Computed values

compound	case	method	remark	island binding energy per atom with respect to well-separated adatoms (> 0 if bound) [eV]	energy required to detach a single atom from the cluster onto the bare surface as an isolated adatom [eV]	mean adsorption energy per atom relative to free atoms (positive = exothermic) [eV]
Bi2/Ta(110)	lowest total energy among the structures sampled, no cluster-surface reaction	RPBE	the same calculation in r2SCAN+rVV10 missed its lab check	0.02	0.03	3.63